Simulation summary

[r²SCAN+rVV10] wurtzite-phase ZnO (0001) layer between two grounded W-terminated WN (0001) contacts, 8 cation planes thick, NiAs-type WN strained to fit the film, single domain, at the interface that the polarization points toward (remark: not checked against measurements; an interface reacted; the film reconstructed here): number of contacts per unit area between film O and electrode W atoms = 11.1 per nm², min. contact length (film O to electrode W) = 2.05 angstrom, mean contact distance between the film's oxygen and the electrode's tungsten atoms = 2.06 angstrom, number of contacts per unit area between film Zn and electrode W atoms = 33.3 per nm², min. contact length (film Zn to electrode W) = 2.71 angstrom, mean contact distance between the film's zinc and the electrode's tungsten atoms = 2.78 angstrom